Calculated properties

According to HSE06 on r2SCAN geometries, the coherent twin boundary with (111) as the twin plane in CdS (F-43m, cubic) (ortho-twin, one boundary per 34 Å) (remark: not checked against measurements) has a theoretical band gap of the perfect crystal of 2.108 eV.

According to HSE06 on r2SCAN geometries, the coherent twin boundary with (111) as the twin plane in CSi (F-43m, cubic) (ortho-twin, ε⊥ = −3%, work term at constant σ⊥ included, boundary spacing 34 Å) (remark: not checked against measurements) has a theoretical band gap of the perfect crystal of 1.979 eV.

At the HSE06 on r2SCAN geometries level, the embedded four-layer slab with hexagonal stacking on (111) in C (Fd-3m, cubic) (interface pair recurring every 51 Å) (remark: not checked against measurements) shows a theoretical band gap of the perfect crystal of 5.296 eV.

According to HSE06 on r2SCAN geometries, the embedded four-layer slab with hexagonal stacking on (111) in CdSe (F-43m, cubic) (interface pair recurring every 57 Å) (remark: not checked against measurements) has a theoretical band gap of the perfect crystal of 1.486 eV.

At the TASK on r2SCAN geometries level, the intrinsic SF on (111) in GaP (F-43m, cubic) (3% compressive strain normal to the plane, including the work done against the constant normal stress, periodic repeat of 52 Å) (remark: not checked against measurements) shows a theoretical band gap of the perfect crystal of 2.081 eV.

According to HSE06 on r2SCAN geometries, the antiphase boundary on (110) in InAs (F-43m) (after sliding sideways from the ideal structure, under 3% compressive strain along the plane's normal, counting the work against that constant stress, repeated every 30 Å) (remark: not checked against measurements; the cell has little or no gap) has a theoretical band gap of the perfect crystal of 0.369 eV.

According to HSE06 on r2SCAN geometries, the (10-10) inversion domain boundary with the IDB* structure in OZn (P6_3mc, hexagonal) (in-plane biaxial strain of +2% (positive = tensile), periodic array with 30 Å spacing) (remark: not checked against measurements) has a theoretical band gap of the perfect crystal of 2.425 eV.

According to HSE06 on r2SCAN geometries, the intrinsic SF on (111) in AsB (F-43m, cubic) (periodic images 47 Å apart) has a theoretical band gap of the perfect crystal of 1.827 eV.